Calculated properties

| formula | space group | system | theory | defect formation energy [eV] |
|---|---|---|---|---|
| Zr2AgAl2 | P4/mbm, no. 127 | neutral zirconium vacancy, 40-site supercell, all Δμ = 0 relative to the elemental phases | r2SCAN meta-GGA | 3.20 |
| Pb8S3Se3Te2 | Pm | neutral F interstitial, 32-atom cell, from the pure elements | GGA-PBEsol | -1.94 |